Calculated properties

SrZrRh2 (P4/mmm)
functional: r2SCAN
volume: 20.3 Å³/atom

barium iridium tin nitride (Ba2Ir2Sn2N) (C2/m)
functional: r2SCAN
volume: 25.8 Å³/atom